## alpha-cristobalite SiO2 (101) surface carrying 4.9 × 10¹⁴ single silanols/cm², band of the rock of CH3 bonded to C (mixed with the C-C stretch of CH3 bonded to C; the 2nd highest in wavenumber of 3 such; 5 modes per cell) at the reacting site after the step O-H* + Mo(NtBu)2(NMe2)2 → O-Mo(NtBu)2(NMe2)* + HNMe2, A_cell = 1.6 nm²
DFT-PBEsol results
remark: not checked against measurements; the product may have lower forms
infrared band strength per cell for out-of-plane polarisation: 14 km/mol